Calculated properties

* Nb atom adsorbed on Si-terminated C40-NbSi2(10-12), most stable termination, unreconstructed: RPBE (remark: not checked against measurements; its lowest form is Nb on Si's site plus Si adatom; uses lower magnetic states in which it wasn't relaxed; this ideal face wouldn't be stable in equilibrium) effective formation energy with chemical potentials set by the stoichiometric bulk crystal at 300 °C 1.31 eV
* the Pd vacancy on Si-terminated MnP-type PdSi(011), ideal cut, lowest-energy termination: RPBE (remark: not checked against measurements; its lowest form is Si vacancy plus Si on Pd's site; this ideal face wouldn't be stable in equilibrium) effective formation energy with chemical potentials set by the stoichiometric bulk crystal at 300 °C 0.25 eV